First-principles data

| formula | symmetry | case | functional | remark | result |
|---|---|---|---|---|---|
| (100) tetragonal Zr₄RhGa surface | I422 | t_film = 16.6 Å | LDA | doubtful: it includes the strain energy of another functional's geometry | surface energy 2.2 J/m2 |
| hexagonal Nb₄NiInC₂ | P-6m2 | - | r2SCAN | - | lattice constant a 3.140 Å; lattice constant c 13.64 Å |
| (10-10) hexagonal Y₃PtAu₂In₃ surface | P-62m | t_film = 19.9 Å | LDA | - | work function 3.7 eV |
| Ba5Se2S2Te | Immm | - | LDA | doubtful: it includes the strain energy of another functional's geometry | energy of mixing from Ba5Se4Te and Ba5S4Te in the Immm structure 8.998 meV/atom |